{"formula": "monoclinic HfS₃TeW", "sg": "#8", "xc": "r²SCAN+rVV10", "remark": "doubtful: the cell and its end members may not have kept one structure", "enthalpy of mixing ΔH_mix from the Cm end members WHfTe₄ and WHfS₄ [meV per atom]": 16.44}